Calculated properties

Q: What does DFT-PBEsol give for LiCu₃ZrTe₄ in P4̄3m?
A: The strong-absorption onset (α = 10 μm⁻¹) is 1.996 eV, the 589 nm reflectivity is 40.45 %, the optical constant n at 589 nm is 4.338, the 589 nm extinction coefficient is 0.801, the optical constant n at 193 nm is 2.004 and the 193 nm extinction coefficient is 2.098.